First-principles data

[HSE] SnO (tin monoxide) [P2₁3]: calculated smallest direct gap = 2.896 eV; vs experiment: SnO (P4/nmm): smallest direct gap = 2.5 eV